Simulation summary

reduced-density amorphous InGaZnO4 (ρ = 5.24 g cm⁻³), Zn atom (bonded to 4 O at 1.88 to 2.36 Å), melt-quench model no. 3, without defects by HSE06 on r²SCAN geometries (remark: such values missed their lab check; a learned potential made the glass) => C_Q(⁶⁷Zn) 33.7 MHz
amorphous In2O3, O atom (bonded to 4 In; 2.69 Å from the defect) at an O vacancy (charge +2; the missing O was bonded to 4 In; nearest metals In at 2.2 Å, In at 2.4 Å, In at 2.4 Å, In at 2.7 Å and In at 4.0 Å) by r2SCAN (remark: not checked against measurements; a learned potential made the glass; without the cell's charged background, about 0.2 eV higher per unit of positive charge; with the core hole its sign may differ) => initial-state O 1s core-level binding energy shift relative to the O average in the defect-free film 0.53 eV, initial-state chemical shift of the O 1s XPS binding energy from the same atom's defect-free value 0.26 eV
Mo(cyclo[C(CHCH3)CHCHCHCHCH]) adsorbed on Mo(111) by optB88-vdW//rev-vdW-DF2 (remark: the same calculation in rev-vdW-DF2 missed its lab check) => E_form (ref. Mo(s), CH4(g), H2(g)) 5.45 eV
copper (Fm-3m, #225), free-standing 1.79 nm thick (100) film, 10 monolayers, 300 K, transport along [001] by RPBE on rescaled r²SCAN geometries (remark: not checked against measurements) => ballistic conductance divided by width (Gb/W) 24.1 G₀/nm, conductance per unit cross-section in the ballistic limit 1.02 ×10¹⁵ S/m², ballistic conductance per unit area relative to bulk 0.969, electrical conductivity normalized to the bulk value for the same constant relaxation time 0.929
solution-phase reaction Ti(OH)2(OOH)(NHTi(OH)3) + H3PO4 = Ti(OH)2(OOH)(OP(O)(OH)2) + Ti(OH)3(NH2) (as written, in water), undissociated species, c = 1 mol/L, pure H2O as implicit solvent only by DLPNO-CCSD(T)/CBS//B3LYP-D4 plus ωB97M-V/SMD solvation (remark: checked against only a few measurements) => ΔrG(25 °C) -85.6 kJ/mol
vapor-phase elimination of atomic Br from InHBr2 to give InHBr by PBE0-D3(BJ)//ωB97X-D3(BJ) (remark: not checked against measurements) => D_0 3.37 eV
Bi on Sn's site in free-standing monolayer 1T-SnS2 by r²SCAN+rVV10 + spin-orbit coupling (remark: such values missed their lab check) => charge-state transition level (2+/+) referenced to the VBM -0.87 eV, charge-state transition level (2+/+) under the CBM 2.83 eV, ε(+2/+1) vs. vacuum -7.98 eV, charge-state transition level (+/0) referenced to the VBM 0.28 eV, donor ionization energy (+/0) 1.68 eV, ε(+1/0) vs. vacuum -6.83 eV
ZrO2 (Pca2₁) doped with Ti at 12.5% of the cation sublattice, (001)-oriented film, ε = -2% (biaxial), one Zr28Ti4O64 special quasirandom structure, monodomain, x1 along the long cell axis, x3 along P referenced to fluorite by r2SCAN (remark: not checked against measurements) => C11 363 GPa, C22 373 GPa, C33 385 GPa, C23 129 GPa, C13 93 GPa, C12 148 GPa
amorphous indium gallium zinc oxide with an atomic ratio of In:Ga:Zn = 1:3:2, In atom (bonded to 5 O; 2.66 Å from the defect) at an O vacancy (charge +2; the missing O was bonded to 2 In, 1 Ga and 1 Zn; nearest metals Ga at 2.1 Å, In at 2.3 Å, Zn at 2.5 Å, In at 2.7 Å and Ga at 3.6 Å) by HSE06 on r²SCAN geometries (remark: such values missed their lab check, which had only other elements; a learned potential made the glass; includes a lasting rearrangement of the glass) => quadrupole coupling constant C_Q of ¹¹⁵In 452 MHz
bare Pt(111) slab, one impact of a neutral 14.3 eV Xe atom, θi = 45° from the normal, impact parameters b1 = 1.30 Å and b2 = 0.93 Å (both top-layer Pt), Ts = 0 K, depth = 0 at the topmost host atom, negative above by r²SCAN molecular dynamics (remark: one trajectory, not a mean) => kinetic energy carried by the projectile 89.9 fs into the trajectory 7.62 eV, kinetic energy carried by the projectile 131.4 fs into the trajectory 6.74 eV, kinetic energy carried by the projectile 171.6 fs into the trajectory 7.54 eV, kinetic energy carried by the projectile 229.9 fs into the trajectory 7.60 eV, kinetic energy carried by the projectile 268.9 fs into the trajectory 7.54 eV
baddeleyite-type hafnium oxide, Re atom occupying a Hf lattice site (Re_Hf), spin magnetic moments of 3 and 2 μB in charge states 0 and -1, respectively by DD-r²SCAN (remark: the host also self-traps holes; such values missed their lab check) => vertical emission energy for radiative capture of a hole by the defect in charge state -1 4.27 eV, vertical valence-band-to-defect transition energy, initial charge 0 6.01 eV
AlN (P63mc), ordered alloy with Be on 1 of 8 Al sites, wurtzite structure, neutral Al7BeN8 cell of symmetry P3m1 by PBEsol => average lattice parameter a referred to the host unit cell 3.097 Å, c_avg (host-cell basis) 4.901 Å
bcc niobium, O_i migration, path: the lowest for long-range travel by PBEsol (remark: an unconfirmed saddle; this method missed its lab check) => ΔP_min, lowest principal value of the transition-state elastic dipole tensor less the orientational average of the ground-state one (P > 0 for expansion) 0.7 eV, middle principal value of the elastic dipole difference between the transition state and the orientational average of the ground state, positive for expansion 4.4 eV, largest principal value of the saddle-point elastic dipole tensor relative to the orientationally averaged ground-state dipole tensor (positive for lattice expansion) 4.4 eV
wurtzite GaN (P63mc), Co on Ga's site, charge -1, spin 3/2, about C3v symmetry, nucleus: Ga with 4 N at 1.95 to 1.97 Å, 5.17 Å from the atom with the most spin by HSE06 => ⁶⁹Ga quadrupolar coupling constant CQ 5.94 MHz, η_EFG 0.00, Voronoi atomic spin population ρ 0.001 electrons
wurtzite Al0.67Sc0.33N alloyed with In at 16.7% of the cation sites, relaxed lattice parameters and positions (zero stress), one Al24Sc16In8N48 SQS, no configurational averaging by r²SCAN+rVV10 (remark: not checked against measurements) => a 3.327 Å, lattice parameter c 5.137 Å
bare tungsten(110), reaction Mo(CO)6 → Mo(CO)5* + CO* at a full inhibitor layer of methanesulfonic acid (bound by MeSO3H → CH3SO3* + ½ H2; 6.1 per nm²), lateral cell area: 1.48 nm² by rev-vdW-DF2//r²SCAN+rVV10 (remark: not checked against measurements; from a constrained structure, not a true saddle) => transition-state energy relative to the separated reactants 7.66 eV, energy barrier with respect to the adsorbed state 7.95 eV, ETS(inhibited) − ETS(uninhibited), each at its best site 12.50 eV
lithium tantalate (R3c, #161), LiNbO3-type phase, stretched in the [10-11] direction under uniaxial stress conditions by r2SCAN (remark: past the first instability in r2SCAN) => true stress at 15% tensile strain 15.0 GPa, true stress at 17.5% tensile strain 15.6 GPa, true stress at 18.9% tensile strain 15.8 GPa, true stress at 20% tensile strain 15.7 GPa, true stress at 21.2% tensile strain 15.4 GPa, true stress at 22.5% tensile strain 14.7 GPa
CH2CCHC(CH2)O on the Si-terminated PtSi(011) surface (axes b < a < c) by optB88-vdW//rev-vdW-DF2 (remark: the same calculation in rev-vdW-DF2 missed its lab check) => formation energy w.r.t. CH4(g) + H2O(g) + H2(g) 4.46 eV
gas-phase reaction SiH2(NH3) → SiH2 + NH3 by a collision-limit estimate on PBE0-D3(BJ) (remark: not checked against measurements) => log10 of the upper-bound first-order rate constant (s⁻¹) in the high-pressure limit at 200 °C 3.5, log10 of the upper-bound first-order rate constant (s⁻¹) in the high-pressure limit at 300 °C 5.8, log10 of the upper-bound first-order rate constant (s⁻¹) in the high-pressure limit at 400 °C 7.4
otherwise H-covered Si(110), reaction SiH2Cl2(g) → SiH2Cl* + Cl* (dissociative adsorption) at two bonded surface atoms (bare Ge and bare Ge), 1.25 nm² cell by transition-state theory on rev-vdW-DF2//r²SCAN+rVV10 (remark: r2SCAN+rVV10 missed its lab check on barriers) => base-10 logarithm of the rate constant (s⁻¹) at 800 °C, with the adsorbed state as the initial state 9.5, base-10 logarithm of the rate constant (s⁻¹) at 1000 °C, with the adsorbed state as the initial state 9.8
S adsorbed on clean Ni(100), coverage 1.0 nm⁻², reaction S(g) → S(surface), lateral cell area of 0.96 nm² by rev-vdW-DF2//r²SCAN+rVV10 (remark: r2SCAN+rVV10 missed its lab check) => mean energy change of the reaction on going from zero to this coverage -6.03 eV
gas-phase dissociation AlMe(NMe3) → Al(NMe3) + CH3 by CCSD(T)//ωB97X-D3(BJ) (remark: not checked against measurements) => D_0 2.97 eV
neutral V atom interacting with a neutral Lu atom in vacuum, most stable electronic state found, E = 0 for the dissociated atoms by scalar-relativistic PBE0 (remark: not checked against measurements) => potential energy of interaction with the atoms 0.3 Å apart 9120.0 eV, potential energy of interaction with the atoms 0.35 Å apart 6063.2 eV, potential energy of interaction with the atoms 0.4 Å apart 4120.1 eV, potential energy of interaction with the atoms 0.45 Å apart 2854.3 eV, potential energy of interaction with the atoms 0.5 Å apart 2028.9 eV, potential energy of interaction with the atoms 0.6 Å apart 1095.1 eV
monoclinic (P21/c) Hf0.5Zr0.5O2 with Ba on 3.12% of the cation sites and compensating vacancies on 1.56% of the O sites, clamped to the polar phase's (001) plane at +1% biaxial strain, in its own lowest orientation, one quasi-random Zr16Hf15BaO63 cell by r2SCAN (remark: not checked against measurements) => short lattice constant of the pseudocubic cell 5.105 Å, pseudocubic lattice parameter bpc, with apc ≤ bpc ≤ cpc 5.267 Å, longest edge of the pseudocubic cell 5.341 Å
Al2NiSc (Cmcm), r2SCAN structure, axes a < c < b by LAK + Boltzmann transport with a constant relaxation time (remark: the same calculation in r2SCAN missed its lab check on Hall coefficients for a constant mean free path; a component's sign depends on the scattering that is assumed; so anisotropic that a polycrystal's value can lie far from the mean) => low-field Hall coefficient R0 for H ∥ a at T = 295 K -0.040 ×10⁻¹⁰ m³/C, initial slope dρ_H/dB of the ordinary Hall resistivity for B ∥ b at 295 K (negative if electron-like) 2.00 ×10⁻¹⁰ m³/C, low-field ordinary RH (295 K, H ∥ c) 2.35 ×10⁻¹⁰ m³/C, orientationally averaged weak-field ordinary Hall coefficient at 295 K 1.44 ×10⁻¹⁰ m³/C
amorphous indium gallium zinc oxide with an atomic ratio of In:Ga:Zn = 1:1:4, O atom (bonded to 3 In and 1 Zn; 2.83 Å from the defect) at an O vacancy (charge 0; the missing O was bonded to 1 In and 3 Zn; nearest metals Zn at 1.5 Å, Zn at 1.7 Å, In at 1.9 Å, Zn at 2.5 Å and Zn at 3.6 Å) by LAK on r²SCAN geometries (remark: such values missed their lab check; a learned potential made the glass) => ¹⁷O quadrupole coupling constant (C_Q) 2.07 MHz
MeSH adsorbed on amorphous Al2O3 with 7.2 OH per nm², coverage 0.90 per nm², intact by r²SCAN+rVV10 (remark: one small patch, and a learned potential made the glass; the surface is metastable, as it has a lower form) => d_min(S_ads-Al_surf) 2.56 Å, largest adsorption-induced change in S-C bond length 0.005 Å, largest adsorption-induced change in C-H bond length 0.002 Å, largest adsorption-induced change in S-H bond length 0.002 Å
dried amorphous SiO2 surface exposing strained Si sites (free OH density 1.4 nm⁻²), reaction Ru(tmm)(CO)3 → Ru(tmm)(CO)2* + CO (Ru(tmm)(CO)3 = tricarbonyl(trimethylenemethane)ruthenium), lateral cell area: 1.45 nm² by r²SCAN+rVV10 (remark: one patch of a glass that a learned potential made; the slab has a lower form) => dTS(Ru–O) of the bond formed in the reaction 2.68 Å, dTS(Ru–C) of the bond cleaved in the reaction 2.83 Å, lower limit on the imaginary-mode wavenumber at the TS 84 cm^-1
initially bare Si(100), with buckled dimers (p(2×2)), after adding 10.2 Cl per nm², one impact of a neutral 25 eV Ar atom, incident along the normal, on a line that passes 1.95 Å from Cl 1.1 Å below the top and 1.75 Å from Si 4.3 Å below the top, slab at 0 K, depths below the host's highest atom, negative above it by r²SCAN molecular dynamics (remark: one trajectory, not a mean) => kinetic energy carried by the projectile 39.2 fs into the trajectory 18.79 eV, kinetic energy carried by the projectile 46.1 fs into the trajectory 17.47 eV, kinetic energy carried by the projectile 68.2 fs into the trajectory 4.83 eV, kinetic energy carried by the projectile 76.8 fs into the trajectory 1.62 eV, kinetic energy carried by the projectile 233.4 fs into the trajectory 0.40 eV, kinetic energy carried by the projectile 380.4 fs into the trajectory 2.21 eV
amorphous In-Zn oxide (In:Zn = 1:1), H atom (neighbours Zn at 1.69 Å (which has 3 O), Zn at 1.84 Å (4 O), In at 2.20 Å (5 O); nearest O at 2.67 and 2.69 Å) at interstitial H (charge -1; as H on metal; nearest metals Zn at 1.7 Å, Zn at 1.8 Å, In at 2.2 Å, Zn at 3.3 Å and Zn at 3.3 Å) by r2SCAN (remark: such values missed their lab check, which had only other elements; a learned potential made the glass; usually not the lowest form at this charge; includes a lasting rearrangement of the glass) => C_Q (e²qQ/h) of ²H 0.048 MHz, quadrupolar asymmetry 0.58
N dangling bond (backed by two Si) with added H near the interface of SiO2 on Si3N4, 3.7 Å into the a-Si3N4 from interface 2 by r2SCAN (remark: one site in one model; a lower structure may be missing; not checked against measurements) => energy released on binding a free H atom, with the defect in charge state 0 both before and after 4.95 eV, dissociation energy for release of a free H atom, EF = E_VBM of a-Si3N4 4.95 eV, H binding energy with EF at midgap of a-Si3N4 (free-atom reference, positive = bound) 3.73 eV, energy released on binding a free H atom, with the Fermi level at the conduction-band minimum of amorphous Si3N4 1.96 eV
wurtzite AlN with Zn on 16.7% of the cation sites and Ti on 16.7% of the cation sites, (0001) film at +3% biaxial strain, one quasi-random Al32Zn8Ti8N48 cell by LDA (remark: not checked against measurements) => open-circuit LA velocity along c, vL^D 8.09 km/s